First-principles data

Crystal  Case  Functional  Remark  Initial-state part of the O 1s shift (relative to the substrate's own line) [eV]
α-cristobalite SiO2(101) with 4.9 single silanols per nm²  O atom (in C10H28GeO2SbSi2; bonded to C and Ge; accepting an H bond from O; one of 2 alike) of the adsorbed product of the step O-Ge(OEt)3* + Sb(SiMe3)3 → O-Ge(OEt)2(Sb(SiMe3)2)* + SiMe3(OEt) (earlier: Ge(OEt)4 binds at O-H and loses OEt as EtOH), coverage 0.61 per nm²  r2SCAN ΔSCF on r2SCAN+rVV10 geometries  its lab check passed, but had no case like this; the product may have lower forms  0.26
hydroxylated α-Al<sub>2</sub>O<sub>3</sub>(0001) (15.3 bridging OH/nm²)  O atom (in a molecule with no bond to the surface; bonded to C; accepting 2 H bonds from O) of intact adsorbed benzaldehyde, adsorbed at a surface density of 0.73 × 10¹⁴ per cm²  r2SCAN ΔSCF on r2SCAN+rVV10 geometries  its lab check passed, but had no case like this  2.14
fluorinated m-HfO<sub>2</sub>(001) with 7.6 bridging F/nm²  O atom (bonded to C) of intact adsorbed CO, adsorbed at a surface density of 0.95 × 10¹⁴ per cm²  r2SCAN ΔSCF on r2SCAN+rVV10 geometries  its lab check passed, but had no case like this; one of several forms of this termination; the surface is metastable, as it has a lower form  3.33
bare monoclinic ZrO2(-111)  O atom (in C12H10Co2O6; bonded to C; one of 4 alike) of reacted dicobalt hexacarbonyl tert-butylacetylene (rearranged), coverage 0.75 per nm²  r2SCAN ΔSCF on r2SCAN+rVV10 geometries  its lab check passed, but had no case like this; other products may be lower  3.08
fluorinated wurtzite ZnO(10-10) slab, 11.9 F per nm²  surface O atom (bonded to Zn, and to Mo of the adsorbate; 0.9 Å above the adsorbate-free surface's top heavy atom) beside intact adsorbed MoF6, adsorbed at a surface density of 0.75 × 10¹⁴ per cm²  r2SCAN ΔSCF on r2SCAN+rVV10 geometries  its lab check passed, but had no case like this; the surface is metastable, as it has a lower form; partly dissociated, with a bond stretched by over 18%; at best metastable, as a reacted form is lower; a bond of the surface opens  1.19